Calculated properties

Compound & Space group & System & Functional & Result \\
\hline
NdInTe2 & Fd-3m & no spin & DFT-PBE & formation energy -0.98 eV/atom \\
Cs$_2$NaLuCl$_6$ & No. 164 & - & DFT-PBE & magnetic moment 0.00 μB/atom \\